Simulation summary

Task: estimate the DFT-PBEsol result for CoIr3Sb4Se3Te (R3).
Answer: hole effective mass (harmonic mean over directions) 0.379 m₀, Voigt–Reuss–Hill shear modulus 81.41 GPa, polycrystalline Young's modulus (Hill) 203.5 GPa, elastic modulus C11 244.6 GPa, elastic modulus C12 87.16 GPa and elastic modulus C13 84.42 GPa